crystal & case & theory & result \\
\hline
intermediate in the aqueous oxidation of the Ge-Si bond of GeH(GeH3)(SiH3)-SiH3 (a cluster model of SiGe) by H2O2 & 3 further explicit waters, etchant at 1 mol/L, multistep oxidation; at this point: with the bond broken and nothing in its place & ωB97M-V/SMD//B3LYP-D4 & intrinsic atomic orbital (IAO) charge on the Ge center -0.46 e; charge of the departing Si atom in the intrinsic atomic orbital basis 1.02 e \\
fourth intermediate in the aqueous oxidation of the Ge-Si bond of Ge(OH)3-SiH3 (a cluster model of SiGe) by HO2⁻ & 3 further explicit waters, etchant at 1 mol/L, multistep oxidation; at this point: with the bond broken and nothing in its place & ωB97M-V/SMD//B3LYP-D4 & intrinsic atomic orbital (IAO) charge on the Ge center 0.80 e; charge of the departing Si atom in the intrinsic atomic orbital basis 1.02 e \\
the second transition state in the aqueous cleavage of the Ge-Ge bond of GeH2(OH)-GeH3 (a cluster model of germanium) by HF2⁻ & 3 further explicit waters, etchant at 1 mol/L, direct path with no adduct; at this point: H transfer & ωB97M-V/SMD//B3LYP-D4 & intrinsic atomic orbital (IAO) charge on the Ge center 1.22 e; charge of the departing Ge atom in the intrinsic atomic orbital basis -0.18 e \\
the third transition state in the aqueous cleavage of the Ge-H bond of Ge(SiH3)(OH)2-H (a cluster model of SiGe) by F⁻ & 3 further explicit waters, etchant at 1 mol/L, associative path; at this point: H transfer & ωB97M-V/SMD//B3LYP-D4 & intrinsic atomic orbital (IAO) charge on the Ge center 1.32 e; charge of the departing H atom in the intrinsic atomic orbital basis -0.46 e \\